Computed values

When Sr substituting for Hf paired with an O vacancy at the 180° domain wall on (010) in polar orthorhombic (Pca2₁) HfO2 (tetragonal mode preserved across the wall, polar layers in registry, charge state 0, defect pair at (0, 0, 0) and (0.25, -0.25, -0.25) in the nonpolar parent cell, 3-fold coordinated O site, one pair per 53 Å² of wall, wall motion with O remaining inside its cation tetrahedron) is calculated with HSE06 on r2SCAN+rVV10 geometries (remark: not checked against measurements), the domain-wall motion barrier without the defect, for the same wall area is 0.254 eV. When substitutional N on the O site at the 90° head-to-tail (011) domain wall of orthorhombic Pca2_1 HfO2 (a twin that exchanges b and c, by the operation (a,c,b), charge -1, defect at (0.25, 0.75, 0.75) of the non-polar parent's cell, 3-fold O site, one defect per 74 Å² of wall, wall moving with oxygen staying in its cation tetrahedron) is calculated with r2SCAN on r2SCAN+rVV10 geometries (remark: not checked against measurements), the domain-wall motion barrier without the defect, for the same wall area is 0.064 eV. We ran r2SCAN on r2SCAN+rVV10 geometries on silicon substituting for aluminum at the 180-degree domain wall on (10-10) in wurtzite AlN (motion of a zigzag IDB* constrained to be planar, biaxial basal strain Δa/a = -2%, one defect (q = +1) in each 92 Å² of wall) (remark: not checked against measurements) and found that its domain-wall motion barrier without the defect, for the same wall area is 3.798 eV. When Si in place of Hf at the 180° domain wall on (100) in polar orthorhombic (Pca21) Hf0.5Zr0.5O2 (with the tetragonal pattern kept and the polar layers in register, cations ordered in planes that alternate along c, charge 0, defect at (0, 0, 0) of the non-polar parent's cell, one defect per 51 Å² of wall, wall moving with oxygen staying in its cation tetrahedron) is calculated with r2SCAN+rVV10 (remark: not checked against measurements; depends on the cell's width), the domain-wall motion barrier without the defect, for the same wall area is 0.281 eV. We ran PBEsol on r2SCAN+rVV10 geometries on substitutional nitrogen at the O site in the 180° polarization domain wall lying on (010) in Pca2_1 Hf0.5Zr0.5O2 (with the tetragonal pattern kept and the polar layers in register, cations ordered in planes that alternate along c, at -2% biaxial strain across the polar axis, charge -1, defect at (0.25, 0.75, 0.25) of the non-polar parent's cell, 3-fold O site, one defect per 53 Å² of wall, wall moving with oxygen staying in its cation tetrahedron) (remark: not checked against measurements) and found that its domain-wall motion barrier without the defect, for the same wall area is 0.130 eV. We ran r2SCAN+rVV10 on an Sc_Al + V_N complex at the (21-30)-plane 180° domain wall in wurtzite AlN (IDB* wall with one kink per 2.5 unit cells, moving by kink propagation, q = +1, defect sites (0.333, 0.667, 0) and (0.333, 0.667, -0.5) in the non-polar parent cell, wall area per defect 82 Å²) (remark: not checked against measurements) and found that its domain-wall motion barrier without the defect, for the same wall area is 1.025 eV. We ran LDA on r2SCAN+rVV10 geometries on Y substituting for Hf paired with an O vacancy at the 180° domain wall on (100) in polar orthorhombic (Pca2₁) HfO2 (with the tetragonal pattern reversed and the polar layers in register, charge +1, defect at (0, 0, 0) and (-0.25, -0.25, 0.25) of the non-polar parent's cell, 3-fold O site, one defect per 51 Å² of wall, wall moving with oxygen crossing the cation plane) (remark: not checked against measurements) and found that its domain-wall motion barrier without the defect, for the same wall area is 0.124 eV. We ran r2SCAN+rVV10 on substitutional Na on the Ba site at the 180° domain wall lying in the (100) plane of tetragonal BaTiO3 (coherently strained on SrTiO3, defect in the -1 charge state at (0, 0, 0) of the non-polar reference cell, areal defect density on the wall 1/65 Å⁻², flat-wall migration) (remark: not checked against measurements) and found that its domain-wall motion barrier without the defect, for the same wall area is 0.296 eV. We ran r2SCAN+rVV10 on In in place of Hf at the 180° domain wall on (010) in polar orthorhombic (Pca21) Hf0.5Zr0.5O2 (with the tetragonal pattern reversed and the polar layers in register, which is locally Pbca, cations ordered in planes that alternate along c, charge -1, defect at (0, 0, 0) of the non-polar parent's cell, one defect per 53 Å² of wall, wall moving with oxygen crossing the cation plane) (remark: not checked against measurements) and found that its domain-wall motion barrier without the defect, for the same wall area is 0.743 eV. We ran HSE06 on r2SCAN+rVV10 geometries on Sc substituting for Ga paired with O substituting for N at the 180° domain wall on (10-10) in wurtzite GaN (zigzag IDB*, defect charge +1 e, positions (0.333, 0.667, 0) and (0.333, 0.667, -0.5) in fractions of the non-polar parent unit cell, 1 defect/99 Å² of domain wall, wall constrained to stay flat while moving) (remark: not checked against measurements) and found that its domain-wall motion barrier without the defect, for the same wall area is 3.425 eV. When Y substituting for Hf paired with an O vacancy at the 180° domain wall on (100) in polar orthorhombic (Pca2₁) Hf0.5Zr0.5O2 (with the tetragonal pattern reversed and the polar layers in register, cations ordered in planes that alternate along c, charge +1, defect at (0, 0, 0) and (-0.25, -0.25, -0.25) of the non-polar parent's cell, 3-fold O site, one defect per 51 Å² of wall, wall moving with oxygen crossing the cation plane) is calculated with r2SCAN+rVV10 (remark: not checked against measurements), the domain-wall motion barrier without the defect, for the same wall area is 0.112 eV. When aluminum substituting for zinc at the 180-degree domain wall on (10-10) in wurtzite ZnO (IDB* boundary (zigzag), defect carrying charge +1, sheet density of one defect per 101 Å², wall translated with a flat profile) is calculated with HSE06 on r2SCAN+rVV10 geometries (remark: not checked against measurements), the domain-wall motion barrier without the defect, for the same wall area is 1.474 eV. We ran PBEsol on r2SCAN+rVV10 geometries on substitutional lanthanum at the Hf site in the 180° polarization domain wall lying on (100) in Pca2_1 HfO2 (with the tetragonal pattern reversed and the polar layers in register, charge -1, defect at (0, 0, 0) of the non-polar parent's cell, one defect per 51 Å² of wall, wall moving with oxygen crossing the cation plane) (remark: not checked against measurements) and found that its domain-wall motion barrier without the defect, for the same wall area is 0.103 eV. We ran LDA on r2SCAN+rVV10 geometries on Sc substituting for Al paired with O substituting for N at the 180° domain wall on (21-30) in wurtzite AlN (IDB* wall with one kink per 2.5 unit cells, moving by kink propagation, q = +1, defect sites (0.333, 0.667, 0) and (-0.333, 0.333, 0) in the non-polar parent cell, wall area per defect 82 Å²) (remark: not checked against measurements) and found that its domain-wall motion barrier without the defect, for the same wall area is 0.976 eV. We ran LDA on r2SCAN+rVV10 geometries on La substituting for Zr paired with an O vacancy at the 180° domain wall on (010) in polar orthorhombic (Pca2₁) ZrO2 (tetragonal mode preserved across the wall, polar layers in registry, charge state +1, defect pair at (0, 0, 0) and (-0.25, -0.25, -0.25) in the nonpolar parent cell, 3-fold coordinated O site, one pair per 54 Å² of wall, wall motion with O remaining inside its cation tetrahedron) (remark: not checked against measurements) and found that its domain-wall motion barrier without the defect, for the same wall area is 0.174 eV. When Al substituting for Zr paired with an O vacancy at the 180° domain wall on (100) in polar orthorhombic (Pca2₁) ZrO2 (with the tetragonal pattern reversed and the polar layers in register, charge +1, defect at (0, 0, 0) and (-0.25, -0.25, 0.25) of the non-polar parent's cell, 3-fold O site, one defect per 51 Å² of wall, wall moving with oxygen crossing the cation plane) is calculated with HSE06 on r2SCAN+rVV10 geometries (remark: not checked against measurements), the domain-wall motion barrier without the defect, for the same wall area is 0.079 eV.